Q: What does HSE give for CuGa3P2Te2 in P-4m2?
A: The ρ is 5.154 g/cm³, the mean nearest-neighbor separation is 2.460 Å, the cell parameter a is 4.033 Å, the c is 11.68 Å and the mean distance d_avg of the 4 nearest atoms from the Te site is 2.579 Å.

Task: estimate the r²SCAN result for Au4Ca4Bi3Sb in P-43m.
Answer: ρ 8.690 g/cm³, mean nearest-neighbor separation 2.956 Å, cell parameter a 6.870 Å, average distance from Bi to its 4 nearest neighbors 2.995 Å and average distance from Sb to its 4 nearest neighbors 2.917 Å

Task: estimate the r²SCAN result for Ca3MgSe4 in Imm2.
Answer: ρ 3.183 g/cm³, mean nearest-neighbor separation 2.785 Å, cell parameter a 4.843 Å, unit cell dimension b 11.60 Å, c 8.554 Å and average distance from Mg to its 4 nearest neighbors 2.758 Å

Task: estimate the r²SCAN result for CdSnSe2 in P4/mmm.
Answer: ρ 6.469 g/cm³, mean nearest-neighbor separation 2.923 Å, cell parameter a 4.133 Å, c 5.846 Å and mean distance d_avg of the 6 nearest atoms from the Sn site 2.923 Å

Task: estimate the rVV10 result for C2F4S2 in P21/c.
Answer: ρ 2.265 g/cm³, mean nearest-neighbor separation 1.488 Å, ∠(a, c) of the conventional cell 97.30 degrees and avg. 1NN shell distance (F site) 1.374 Å

Q: What does r²SCAN+rVV10 give for W2SeSTe2 in Pm?
A: The ρ is 9.028 g/cm³, the mean nearest-neighbor separation is 2.538 Å, the cell parameter a is 5.857 Å, the unit cell dimension b is 3.383 Å, the c is 13.75 Å and the ∠(a, c) of the conventional cell is 97.72 degrees.

Q: What does r²SCAN give for K2HfTeO6 in Fm-3m (+2.4% uniaxial strain along [001])?
A: The ρ is 6.109 g/cm³, the mean nearest-neighbor separation is 2.125 Å, the shortest center-to-vertex distance in the O coordination polyhedron is 1.924 Å, the longest O–X distance (X = first-shell neighbor) is 2.140 Å and the mean strain normal to the load axis is -0.347 %.

Q: What does HSE give for Cs3NaW2O8 in P-3m1?
A: The ρ is 5.111 g/cm³, the mean nearest-neighbor separation is 2.101 Å, the cell parameter a is 6.437 Å, the c is 8.306 Å and the average distance from W to its 4 nearest neighbors is 1.776 Å.

Task: estimate the r²SCAN result for Cu2GaGe3 in P-4m2.
Answer: ρ 6.930 g/cm³, mean nearest-neighbor separation 2.526 Å, cell parameter a 4.143 Å, c 5.789 Å and mean distance d_avg of the 4 nearest atoms from the Ge site 2.526 Å

Q: What does r²SCAN give for Mg2NbN3 in C2/c?
A: The ρ is 4.144 g/cm³, the mean nearest-neighbor separation is 2.007 Å, the cell parameter a is 9.485 Å, the unit cell dimension b is 6.153 Å, the c is 5.700 Å and the ∠(a, c) of the conventional cell is 117.8 degrees.

Task: estimate the r²SCAN result for TiNbRu4Al2 in Pmm2.
Answer: ρ 8.539 g/cm³, mean nearest-neighbor separation 2.566 Å, cell parameter a 3.956 Å, unit cell dimension b 4.141 Å, c 7.111 Å and mean distance d_avg of the 12 nearest atoms from the Ru site 2.747 Å

Q: What does HSE give for Y2ScGaN4 in Pmmm?
A: The ρ is 5.697 g/cm³, the mean nearest-neighbor separation is 2.322 Å, the cell parameter a is 3.314 Å, the unit cell dimension b is 4.659 Å, the c is 6.581 Å and the mean distance d_avg of the 6 nearest atoms from the Ga site is 2.327 Å.

Task: estimate the GGA-PBEsol result for CsCuF5 in Immm.
Answer: ρ 4.260 g/cm³, cell parameter a 3.937 Å, unit cell dimension b 6.783 Å and c 8.510 Å

Q: What does r²SCAN give for Fr2LiScBr2Cl4 in I4/mmm?
A: The ρ is 4.462 g/cm³, the mean nearest-neighbor separation is 2.801 Å, the cell parameter a is 7.430 Å, the c is 10.78 Å and the mean distance d_avg of the 6 nearest atoms from the Li site is 2.738 Å.

Q: What does r²SCAN give for Pb2HfZrO6 in Imm2?
A: The ρ is 8.462 g/cm³, the mean nearest-neighbor separation is 2.130 Å, the cell parameter a is 5.508 Å, the unit cell dimension b is 5.542 Å, the c is 10.03 Å and the mean distance d_avg of the 6 nearest atoms from the Zr site is 2.113 Å.

Task: estimate the r²SCAN result for V3MoSi2 in Fmm2.
Answer: ρ 6.270 g/cm³, mean nearest-neighbor separation 2.468 Å, cell parameter a 4.861 Å, unit cell dimension b 8.168 Å, c 8.137 Å and mean distance d_avg of the 15 nearest atoms from the V site 2.844 Å